Computed values

formula & space group & system & experimental value & theory & remark & result \\
\hline
BaCu2GeSe4 & I222 & ε_biax = +1.5% in the (001) plane & - & PBEsol & without LO-TO splitting & highest-frequency Γ mode without LO–TO splitting 274 cm⁻¹ \\
InGeO3 & P-31m & - & - & r2SCAN+D3(BJ) & doubtful & c-axis component of the lattice thermal conductivity tensor at 300 K 17.46 W/m·K \\
Sr3NbSn2O9 & P-3m1 & - & - & r2SCAN & - & lowest q = 0 optical phonon frequency ν_opt (minus sign if imaginary) -102.3 cm⁻¹ \\
HfTiSe2Te2 & P2/m & +2% [010] uniaxial strain & - & LDA & - & average volume per atom 24.2 A^3/atom \\
Mg2HgZn2Te5 & R3m & +6.75% shear strain between [0001] and [11-20] & - & r2SCAN & without LO-TO splitting & highest-frequency Γ mode without LO–TO splitting 281 cm⁻¹ \\
Cu3Au-type Mn3Ge & - & ε_biax = +2% in the (001) plane & unstrained Mn3Ge (D0_22, I4/mmm): saturation moment per atom = 0.23 μB (298 K, composition Mn3.4Ge) & HSE06 & - & magnetic moment per atom 3.24 Bohr magnetons per atom \\
CuGa2Te4 & P-42m & - & - & PET-OMat-S (machine-learned potential) & - & arithmetic mean of the Voigt and Reuss shear moduli 13.82 GPa; Hill-averaged Young's modulus 36.08 GPa; elastic tensor component C11 43.24 GPa; elastic tensor component C12 26.91 GPa; elastic tensor component C13 23.86 GPa; elastic tensor component C33 42.65 GPa \\
titania (TiO2) & R3m & at the lattice parameters of MoO2 & - & r2SCAN+D3(BJ) & - & average distance from each atom to its closest neighbor 1.971 Å; ⟨d⟩ from the Ti site to its 6 NNs 1.971 Å \\
BiSbSe2Te & P21/m & at 2 GPa & - & r2SCAN+D3(BJ) & - & maximum distance from Sb to its first-shell neighbors 2.755 Å; change in cell volume -5.271 % \\
Eu4STe3 & C2/m & - & - & PBEsol & - & computed band-gap energy 0.00 eV \\
LiSe & Immm & - & - & r2SCAN+D3(BJ) & doubtful: it includes the strain energy of another functional's geometry & E_f -1.00 eV atom⁻¹ \\
LaY2LuO6 & P3m1 & - & - & PBEsol & - & computed lowest direct band-gap energy E_dir 4.110 eV \\